Calculated properties

formula & space group & case & method & remark & result \\
\hline
CsGeI$_{3}$ & Pnma & - & LDA & doubtful: it includes the strain energy of another functional's geometry & formation energy -1.13 eV/atom \\
MgZn$_{2}$Se$_{3}$ & P3m1 & - & r²SCAN & - & electron effective mass 0.15 m_e \\
Sn2NF & Pmn21 & -1% uniaxial strain along [100] & rev-vdW-DF2 & - & longest distance from F to its first shell of neighbours 2.310 Å; mean transverse strain 0.231 % \\
YScSb$_{4}$ & Amm2 & - & PBE & - & longest distance from Sc to its first shell of neighbours 3.192 Å \\